HSE06 with spin-orbit coupling where it matters, over all directions predicts that orthorhombic Mg$_3$ZnO$_4$ (Cmmm) has an electron effective mass m* of 0.33 m_0.

r²SCAN gives orthorhombic HfNiB$_2$(131) (Cmcm) (no spin) a surface energy of 2.64 J m⁻².

r2SCANh gives rhombohedral TlMg$_{24}$Cd$_7$PS$_{31}$ (R3m) a magnetic moment per atom of 0.00 μB per atom.

HSE gives monoclinic Ca$_2$Ge$_3$O$_8$ (C2/m) an enthalpy of formation of -2.23 eV per atom.

HSE gives SrFeO4 (P21/c) a theoretical VBM–CBM gap of 3.12 eV.

r²SCAN predicts that rhombohedral Ag$_3$CrGe$_{12}$Te$_{16}$ (R3m) has a shear modulus of elasticity of 19 GPa and a Young's modulus of 48 GPa.

r²SCAN gives orthorhombic La$_2$RhCu$_2$ (Cmcm) a crystal density of 7.67 g/cm³, an energy relative to competing phases of 16 meV/atom, an E$_{coh}$ per atom of 4.64 eV per atom and a density of states at the Fermi level of 0.57 per eV per atom.

HSE predicts that monoclinic Pb$_4$La$_2$SnTe$_9$ (C2/m) has a theoretical VBM–CBM gap of 0.00 eV.

r²SCAN predicts that Na2CaAl2SiO4(PO4)2 (Cc) has a shear modulus of elasticity of 68 GPa and a Young's modulus of 172 GPa.

r²SCAN gives monoclinic TlBa$_2$Ga$_3$Te$_2$Se$_6$ (P2/m) a crystal density of 5.23 g/cm³, an energy relative to competing phases of 54 meV/atom and an E$_{coh}$ per atom of 3.56 eV per atom.

r²SCAN gives monoclinic Zr$_7$C$_3$Se$_6$ (C2/m) a magnetic moment per atom of 0.00 μB per atom.

r2SCAN+rVV10 gives rhombohedral AcO (R$\bar{3}$m) a shear modulus of elasticity of 31 GPa and a Young's modulus of 83 GPa.

r²SCAN gives tetragonal EuOs$_2$P$_2$ (I4/mmm) a crystal density of 11.24 g/cm³, an energy relative to competing phases of 7 meV/atom, an E$_{coh}$ per atom of 5.81 eV per atom and a density of states at the Fermi level of 0.50 per eV per atom.

r²SCAN predicts that a neutral Gd vacancy in Gd12Al12O35 (P1) has a net magnetic moment of the vacancy supercell relative to the pristine supercell of 6 μ_B.

r2SCAN+rVV10 gives orthorhombic ZnAlSbTe (Pca2$_1$) a crystal density of 4.95 g/cm³, an energy relative to competing phases of 16 meV/atom and an E$_{coh}$ per atom of 3.05 eV per atom.

r2SCAN+rVV10 predicts that Ga2Al7As9 (P3m1) has a bulk elastic modulus of 77 GPa.

r²SCAN predicts that the (01-12) surface of delafossite CuGaO2 (R-3m) has a surface energy of 0.86 J m⁻².

r²SCAN predicts that orthorhombic SrMg$_2$AlN$_3$(010) (Pnnm) has a surface energy of 1.30 J m⁻².

the study of a defect (r2SCAN+rVV10, against HSE06's band edges, with one trapped carrier's self-interaction removed) gives S incorporated on the Cl sublattice (S$_{Cl}$) in monoclinic K$_2$PbSnCl$_6$ (P2$_1$/c) a ΔE$_f$ of the defect at midgap under optimal growth conditions for its formation of 0.02 eV.

r2SCAN+rVV10 predicts that rhombohedral Mg$_2$In$_2$Se$_5$ (R3m) has a V/N of 26.6 Å3/atom.

r²SCAN predicts that hexagonal CaNi$_5$Pt$_{42}$ (P$\bar{6}$m2) has a site magnetic moment (max.) of 1.30 μ_B, a saturation magnetization of 0.24 T, a Fermi-level spin polarization magnitude of 19 % and an E(lowest non-FM order) − E(FM) of 15 meV per magnetic atom.

r²SCAN predicts that rhombohedral calcium orthoarsenate (R$\bar{3}$m) has a magnetic moment per atom of 0.00 μB per atom.

r²SCAN predicts that the (110) surface of Hf2NbO2N3 (Cmcm) has a surface energy of 1.05 J m⁻².

HSE predicts that monoclinic Li2ZnGeS4 (Pc, no. 7) has an enthalpy of formation of -1.01 eV per atom.

the study of a defect (r2SCAN, against HSE06's band edges) gives As incorporated on the Se sublattice (As$_{Se}$) in orthorhombic MgBeSe$_2$ (Pna2$_1$) a ΔE$_f$ of the defect at midgap under optimal growth conditions for its formation of 0.60 eV.

HSE predicts that monoclinic Zn2RuCl6 (C2/m, no. 12) has a theoretical min. direct gap of 3.65 eV.

r²SCAN gives orthorhombic Y$_2$Zn(102) (Pnma) a surface energy of 1.28 J m⁻².

the RPA on parting layers (on PBEsol's orbitals, with r2SCAN+rVV10's spacing and relaxation) predicts that rhombohedral NaSnP (R3m) has an E$_{exf}$ (RPA) of 64.2 meV Å⁻².

the study of a defect (r2SCAN+rVV10, against HSE06's band edges, with one trapped carrier's self-interaction removed) predicts that As incorporated on the Te sublattice (As$_{Te}$) in trigonal MgBe$_2$Te$_2$Se (P3m1) has a ΔE$_f$ of the defect at midgap under optimal growth conditions for its formation of -0.04 eV.

r2SCAN+rVV10 gives rhombohedral HgGeF$_6$ (R$\bar{3}$) a magnetic moment per atom of 0.00 μB per atom.

r²SCAN gives monoclinic pentavanadium octasulfide (C2/m) a shear modulus of elasticity of 43 GPa and a Young's modulus of 102 GPa.

r²SCAN gives tetragonal LuSc$_7$RuPd$_5$CuAu (P4/nmm) a V/N of 18.1 Å3/atom.